MgAuZn11 (C2/m); r2SCAN; mean Bader atomic volume of magnesium 7.3 Å³; mean Bader atomic volume of gold 22.9 Å³; mean Bader atomic volume of zinc 15.5 Å³
LaY3Co (Pm-3m); r2SCAN; mean Bader atomic volume of lanthanum 39.4 Å³; mean Bader atomic volume of yttrium 24.4 Å³; mean Bader atomic volume of cobalt 40.3 Å³
tetragonal Ba₅Ag₂Sn (I4/mcm); r2SCAN; mean Bader atomic volume of barium 36.1 Å³; mean Bader atomic volume of silver 41.7 Å³; mean Bader atomic volume of tin 63.1 Å³
orthorhombic Ba₅Sr₁₂Ca (Cmmm); r2SCAN; mean Bader atomic volume of barium 54.1 Å³; mean Bader atomic volume of strontium 59.0 Å³; mean Bader atomic volume of calcium 74.5 Å³
AgAuCl4 (C2/c); r²SCAN+rVV10; mean Bader atomic volume of silver 20.0 Å³; mean Bader atomic volume of gold 19.1 Å³; mean Bader atomic volume of chlorine 26.2 Å³
tetragonal ZrRh₄Zn₂Al (P4/mmm); r2SCAN; mean Bader atomic volume of zirconium 11.9 Å³; mean Bader atomic volume of rhodium 18.5 Å³; mean Bader atomic volume of zinc 11.2 Å³; mean Bader atomic volume of aluminum 5.8 Å³
ScNi2Si (P63/mmc); r2SCAN; mean Bader atomic volume of scandium 10.2 Å³; mean Bader atomic volume of nickel 14.6 Å³; mean Bader atomic volume of silicon 15.0 Å³
La2MgCu4Zn3 (P-4m2); r2SCAN; mean Bader atomic volume of lanthanum 23.1 Å³; mean Bader atomic volume of magnesium 7.5 Å³; mean Bader atomic volume of copper 20.0 Å³; mean Bader atomic volume of zinc 18.3 Å³
monoclinic Pd₈SiBi₂ (C2/m); r2SCAN; mean Bader atomic volume of palladium 17.2 Å³; mean Bader atomic volume of silicon 9.5 Å³; mean Bader atomic volume of bismuth 19.4 Å³
tetragonal Ag₃PSe₄ (I-42m); r²SCAN+rVV10; mean Bader atomic volume of silver 23.3 Å³; mean Bader atomic volume of phosphorus 15.6 Å³; mean Bader atomic volume of selenium 28.0 Å³
high-temperature monoclinic bismuth phosphate; r2SCAN; mean Bader atomic volume of bismuth 17.9 Å³; mean Bader atomic volume of phosphorus 2.8 Å³; mean Bader atomic volume of oxygen 15.2 Å³
monoclinic Mg₂Ag₃Au₄ (C2/m); r2SCAN; mean Bader atomic volume of magnesium 5.8 Å³; mean Bader atomic volume of silver 18.1 Å³; mean Bader atomic volume of gold 22.5 Å³
tetragonal BaAu₂Sn₂ (I4/mmm); r2SCAN; mean Bader atomic volume of barium 27.2 Å³; mean Bader atomic volume of gold 28.1 Å³; mean Bader atomic volume of tin 24.5 Å³
trigonal KPa(PO₄)₂ (P-3); r2SCAN; mean Bader atomic volume of potassium 22.7 Å³; mean Bader atomic volume of protactinium 15.8 Å³; mean Bader atomic volume of phosphorus 3.0 Å³; mean Bader atomic volume of oxygen 18.2 Å³
hexagonal boron trichloride (P6₃/m); r²SCAN+rVV10; mean Bader atomic volume of boron 3.1 Å³; mean Bader atomic volume of chlorine 31.9 Å³
CaO (Cmcm); r2SCAN; mean Bader atomic volume of calcium 12.3 Å³; mean Bader atomic volume of oxygen 17.5 Å³
monoclinic CaLa₂RuC₄ (C2/m); r2SCAN; mean Bader atomic volume of calcium 12.6 Å³; mean Bader atomic volume of lanthanum 21.8 Å³; mean Bader atomic volume of ruthenium 23.4 Å³; mean Bader atomic volume of carbon 14.0 Å³
orthorhombic (H₃O)CdCl₃ (Pnma); r²SCAN+rVV10; mean Bader atomic volume of cadmium 16.4 Å³; mean Bader atomic volume of oxygen 17.4 Å³; mean Bader atomic volume of hydrogen 1.7 Å³; mean Bader atomic volume of chlorine 30.9 Å³
BaRh4As2 (P42/mnm); r2SCAN; mean Bader atomic volume of barium 21.8 Å³; mean Bader atomic volume of rhodium 16.7 Å³; mean Bader atomic volume of arsenic 16.9 Å³
monoclinic TlPH₂Se₂ (C2/m); r²SCAN+rVV10; mean Bader atomic volume of thallium 30.8 Å³; mean Bader atomic volume of phosphorus 11.9 Å³; mean Bader atomic volume of hydrogen 8.3 Å³; mean Bader atomic volume of selenium 34.2 Å³
tetragonal NiRh₄Zn₂Ge (P4/mmm); r2SCAN; mean Bader atomic volume of nickel 10.6 Å³; mean Bader atomic volume of rhodium 15.6 Å³; mean Bader atomic volume of zinc 10.1 Å³; mean Bader atomic volume of germanium 11.9 Å³
hexagonal Sc₂InN (P6₃/mmc); r2SCAN; mean Bader atomic volume of scandium 11.1 Å³; mean Bader atomic volume of indium 31.4 Å³; mean Bader atomic volume of nitrogen 15.1 Å³
orthorhombic Cs₂MnPo₂ (Ibam); r²SCAN+rVV10; mean Bader atomic volume of cesium 43.3 Å³; mean Bader atomic volume of manganese 17.4 Å³; mean Bader atomic volume of polonium 60.2 Å³
cubic ScMgIr₄ (F-43m); r2SCAN; mean Bader atomic volume of scandium 10.7 Å³; mean Bader atomic volume of magnesium 5.8 Å³; mean Bader atomic volume of iridium 20.6 Å³